Computed values

- CCCC* → 2 C2* on Ir(211): harmonic transition-state theory on optB88-vdW//rev-vdW-DF2 (remark: the same calculation in rev-vdW-DF2 missed its lab check on barriers) log10 of the forward rate constant in s⁻¹ (200 °C) 6.0, log10 of the forward rate constant in s⁻¹ (300 °C) 7.3, log10 of the forward rate constant in s⁻¹ (400 °C) 8.2, log10 of the backward rate constant in s⁻¹ (300 °C, per site at unit coverages) -1.7